[LAK ΔSCF on r2SCAN geometries] InGaZnO4 in the amorphous phase, Ga atom (with a share of the trapped electrons; neighbours O at 1.89, 1.89 and 2.02 Å; nearest metal Zn at 2.38 Å; 1.96 Å from the defect) at an O vacancy (charge 0; the missing O was bonded to 1 In, 1 Ga and 2 Zn; nearest metals Zn at 1.5 Å, Ga at 2.0 Å, Zn at 2.3 Å, In at 2.9 Å and Ga at 3.3 Å) (remark: not checked against measurements; a learned potential made the glass): Ga 2p chemical shift in binding energy, referenced to the average of all Ga sites in the defect-free film = -0.67 eV